Simulation summary

With PBEsol ΔSCF on r2SCAN+rVV10 geometries, we obtain for a surface Mo atom (bonded to H, O and 10 Mo; 1.2 Å below the adsorbate-free surface's top heavy atom) beside reacted EtSH (split into C2H5S (on Mo) and H (on Mo)) on Mo(110) slab with a p(2×1) array of O adatoms in threefold-coordinated hollows (½ monolayer) (areal coverage of 0.89 per square nanometer) (remark: its lab check passed, but had no case like this; other products may be lower) a core-level Mo 3d5/2 binding energy (from the Fermi level, calibrated to one measured line) of 228.02 eV and a core-level Mo 3d5/2 binding-energy shift (relative to the substrate's own line) of 0.12 eV.